Calculated properties

DFT-HSE06 run on P42/nmc ZrO2 containing 6.25 cation% La, compensating O vacancies on 1.56% and further uncompensated O vacancies on 1.56% of the O sites, fully relaxed, single Zr30La2O62 SQS (remark: not checked against measurements; the tetragonal cell is distorted, and is tetragonal only on average) finished: shortest edge of the pseudocubic cell = 5.110 Å, middle edge of the pseudocubic cell = 5.117 Å, longest edge of the pseudocubic cell = 5.236 Å